Calculated properties

| formula | system | functional | mean nearest-neighbour distance [Å] | height difference between the highest and lowest nuclei in the film [Å] | minimum interatomic distance [Å] |
|---|---|---|---|---|---|
| (101̄1) hexagonal La₂O₃ surface | 11.8-Å-thick slab | PBEsol | 2.275 | 11.23 | 2.183 |